Simulation summary

formula & symmetry & case & method & mean radial shift ⟨Δr⟩ of the defect's first neighbours (negative if inward) [Å] & largest atomic shift in the host crystal [Å] \\
\hline
Y2Ru2O7 & Fd-3m & neutral O vacancy (next to 4 Y), 44-atom cell & DFT-LDA & 0.063 & 0.173 \\
ordered TiGe0.5Si1.5 & C2 & neutral Va_{Ti} defect (next to 3 Ge and 7 Si), 36-atom cell & DFT (PBE) & -0.046 & 0.145 \\